Within PBEsol, Cu2PF [R-3m] is found to have a density of states within about 0.2 eV of the Fermi level of 0.320 states/eV per atom and a mean Fermi velocity of 5.863 10⁵ m/s.
As1 Cd2 F1 [R3m, no. 160] (2 GPa) was studied in LDA (remark: doubtful: it relaxed to a cell whose proportions differ from the given one's by over 8%), where its density of states within about 0.2 eV of the Fermi level equals 0.079 states/eV per atom.
Within LDA, Ir1 Os1 Se4 [P2/m, no. 10] (3 GPa) is found to have a density of states within about 0.2 eV of the Fermi level of 0.957 states/eV per atom.
BaCaNb2O6 [P4/mmm] (-4.5% biaxial strain in the (001) plane) was studied in PBEsol (remark: doubtful), where its density of states within about 0.2 eV of the Fermi level equals 0.236 states/eV per atom.